First-principles data

With rev-vdW-DF2//r2SCAN+rVV10, we obtain for the reaction O-H* + O-Zr(NEtMe)3* → (O)2Zr(NEtMe)2* + HNEtMe (later ligand exchange; following O-H* + Zr(NEtMe)4 → O-Zr(NEtMe)3* + HNEtMe; the grafted Zr is bonded to one O and one OH of the surface) on amorphous InGaZnO4 with an areal OH density of 6.9 groups/nm² (1.16 nm² supercell) (remark: r2SCAN+rVV10 missed its lab check on barriers; a higher saddle may lie on the way; may be largely strain; one patch of a glass that a learned potential made; other bonds change too; the forward barrier counts from a state in which a bond has already changed; the saddle covers only a later part of the step; the saddle covers only part of the step; the saddle may be that of another motion) a reverse barrier from the adsorbed products of 0.78 eV.
With r2SCAN on r2SCAN+rVV10 geometries, we obtain for a surface O atom (bonded to 2 Si, and to Al of the adsorbate; 1.3 Å below the adsorbate-free surface's top heavy atom) beside intact adsorbed AlMe2(OiPr) on α-cristobalite SiO2(101) with 4.9 F per nm² (coverage 0.61 per nm²) a ground-state Bader charge of O of -1.64 e and a Bader atomic charge q(O) in the core-hole final state, hole charge counted of -0.94 e.